Computed values

monoclinic Co₃Rh₂PtNi₂ (Cm, no. 8) was studied in HSE06 (remark: doubtful: it includes the strain energy of another functional's geometry), where its energy of mixing ΔE_mix (reference states: Co₅PtNi₂ and Rh₅PtNi₂, both in space group Cm) equals -55.09 meV per atom.

Co2Rh3PtNi2 (Cm) was studied in HSE06 (remark: doubtful: it includes the strain energy of another functional's geometry), where its energy of mixing ΔE_mix (reference states: Co₅PtNi₂ and Rh₅PtNi₂, both in space group Cm) equals -81.85 meV per atom.